Calculated properties

When a Ru interstitial in YAG (yttrium aluminium garnet) (space group Ia-3d, No. 230) is calculated with DD-RSH-CAM (remark: a lower state may be missing; this method missed its lab check on levels), the luminescence band width at 300 K for capture of an electron by the defect with charge +3 is 0.76 eV.
We ran hybrid DFT (HSE06) on a substitutional K impurity at the Ga site in wurtzite gallium mononitride (space group P63mc, No. 186) and found that its luminescence band width at 300 K for capture of an electron by the defect with charge -1 is 0.50 eV.
We ran hybrid DFT (HSE06) on Sc on Ge's site in GeSi3 (space group P-4m2) (an ordered alloy) (remark: a charge may not be stable; this method missed its lab check on levels) and found that its luminescence band width at 300 K for capture of an electron by the defect with charge 0 is 0.24 eV.
When a substitutional P impurity at the Se site in GeAsSe (space group Pnna, No. 52) is calculated with DD-RSH-CAM (remark: this method missed its lab check on levels), the luminescence band width at 300 K for capture of an electron by the defect with charge 0 is 0.25 eV.
We ran hybrid DFT (HSE06) on S on O's site in HfZrO4 (space group P21) (an ordered alloy, on the 2a site with 2 Zr + 1 Hf + 1 O neighbours at a mean 2.21 Å) (remark: a charge may not be stable) and found that its emission FWHM at 300 K for hole capture in charge state -1 is 0.55 eV.
When interstitial W in Si2ON2 (space group Cmc21) is calculated with DD-RSH-CAM (remark: a lower state may be missing; this method missed its lab check on levels), the emission FWHM at 300 K for hole capture in charge state +1 is 0.88 eV.
We ran DD-RSH-CAM on a substitutional vanadium impurity at the Si site in α-trisilicon tetranitride (on the 6c site with 4 N neighbours at a mean 1.74 Å) (remark: this method missed its lab check on levels) and found that its luminescence band width at 300 K for capture of an electron by the defect with charge 0 is 0.73 eV.
We ran hybrid DFT (HSE06) on a Ta interstitial in cubic yttrium(III) oxide (remark: a lower state may be missing; an unsure finite-size correction; a charge may not be stable; this method missed its lab check on levels) and found that its emission FWHM at 300 K for hole capture in charge state +4 is 0.69 eV.
When a substitutional Fe impurity at the Mo site in 2H-molybdenum(IV) sulfide is calculated with hybrid DFT (HSE06) (remark: a charge may not be stable; this method missed its lab check on levels), the emission FWHM at 300 K for hole capture in charge state -1 is 0.23 eV.
We ran DD-RSH-CAM on In on C's site in 3C-SiC (space group F-43m) (remark: this method missed its lab check on levels) and found that its emission FWHM at 300 K for hole capture in charge state -1 is 0.38 eV.
When a substitutional Ni impurity at the Si site in zinc-blende Ge0.5Si0.5 is calculated with DD-RSH-CAM (remark: this method missed its lab check on levels), the luminescence band width at 300 K for capture of an electron by the defect with charge 0 is 0.26 eV.
When a substitutional Ni impurity at the B site in c-boron nitride is calculated with DD-RSH-CAM (remark: this method missed its lab check on levels), the luminescence band width at 300 K for capture of an electron by the defect with charge 0 is 0.64 eV.
We ran hybrid DFT (HSE06) on a W interstitial in cubic diamond (carbon) (remark: a lower state may be missing; not converged with the cell's size; this method missed its lab check on levels) and found that its luminescence band width at 300 K for capture of an electron by the defect with charge +1 is 0.50 eV.
We ran DD-RSH-CAM on a substitutional Ti impurity at the Al site in ordered In0.125Al0.875N (space group Cm, No. 8) (an ordered alloy, on the 4b site with 4 N neighbours at a mean 1.90 Å) (remark: this method missed its lab check on levels) and found that its emission FWHM at 300 K for hole capture in charge state 0 is 0.67 eV.
When a substitutional S impurity at the O site in rhombohedral yttrium oxide fluoride is calculated with hybrid DFT (HSE06) (remark: a charge may not be stable; the carriers may be the host's own), the emission FWHM at 300 K for hole capture in charge state -1 is 0.66 eV.
When a Ru interstitial in ZrO2 (zirconium oxide) (space group P42/nmc, No. 137) is calculated with hybrid DFT (HSE06) (remark: a lower state may be missing; this method missed its lab check on levels), the luminescence band width at 300 K for capture of an electron by the defect with charge +3 is 0.64 eV.